| formula | system | theory | remark | result |
|---|---|---|---|---|
| amorphous 3:2:1 indium-gallium-zinc oxide | O atom (bonded to 1 In and 2 Ga; 3.16 Å from the defect) at interstitial H (charge +1; as a hydroxyl; nearest metals Ga at 2.4 Å, Zn at 2.5 Å, Ga at 2.8 Å, Zn at 2.9 Å and Ga at 3.1 Å) | DFT-r2SCAN | such values missed their lab check; a learned potential made the glass | nuclear quadrupole coupling constant C_Q of ¹⁷O 5.11 MHz; electric field gradient asymmetry parameter 0.18 |
| amorphous gallium-zinc oxide (1:5 Ga:Zn) | O atom (bonded to 1 Ga and 3 Zn at 1.84 to 2.37 Å), quenched structure 3, no defects | LAK on r²SCAN geometries | such values missed their lab check; a learned potential made the glass | nuclear quadrupole coupling constant C_Q of ¹⁷O 3.03 MHz |